DFT results

r²SCAN+rVV10//rev-vdW-DF2 gives P-P bond scission in adsorbed P2 to give 2 P* on Ru(10-15) (remark: not checked against measurements) a reaction energy at infinite separation of the adsorbed species of -1.91 eV.
rev-vdW-DF2 gives the reaction AlHF* → AlH* + F* on Mo(110) (remark: this method puts whole depositions too far uphill) a reaction energy at infinite separation of the adsorbed species of 0.71 eV.
ωB97M-V//r²SCAN+rVV10 gives the reaction [C2H2N3]* + Ru(tmm)(CO)3 → [C2H2N3]Ru(tmm)(CO)2* + CO (Ru(tmm)(CO)3 = tricarbonyl(trimethylenemethane)ruthenium) at a full inhibitor layer of 1,2,4-triazole (bound by triazole + OH* → C2H2N3* + H2O; 3.4 per nm²) on a-SiO2 with a surface OH coverage of 4.1 per nm² (lateral cell area: 1.45 nm²) (remark: not checked against measurements; one patch of a glass that a learned potential made; the slab has a lower form) an E(adsorbed products) − E(separated reactants) of 0.11 eV and an overall reaction energy, separated reactants to separated products of 0.29 eV.